Calculated properties

At the r2SCAN+U level, VO₂F (space group C2/m) shows a static dielectric constant of 45.

According to r²SCAN, Li₂O₂ (space group P6̄2m) has a static dielectric constant of 8.

According to r²SCAN, Cs₂TlGe₃F₉ (space group P1) has a static dielectric constant of 9.

According to r²SCAN, Li₂MgHfNb₂W₃O₁₈ (space group P1) has a static dielectric constant of 29.

At the PBEsol+U level, Mn₂TiO₆ (space group C2/m) shows a static dielectric constant of 42.

According to r²SCAN, CaSiAs₂ (space group Pna2₁) has a static dielectric constant of 14.

At the r2SCAN+U, with HSE06's ε∞ level, Mn₆Ti₅Ge₇O₃₀ (space group P1̄) shows a static dielectric constant of 31.

According to PBE0, LuZnF5 (space group C2/c) has a static dielectric constant of 5.

According to r²SCAN, AlBN₂ (space group P2) has a static dielectric constant of 9.

At the HSE level, BaC2O5 (space group Pna21) shows a static dielectric constant of 8.

At the r2SCAN+U, with HSE06's ε∞ level, FeB2O4 (space group I-42d) shows a static dielectric constant of 8.

According to r²SCAN, Sc6Ti2O13 (space group Amm2) has a static dielectric constant of 20.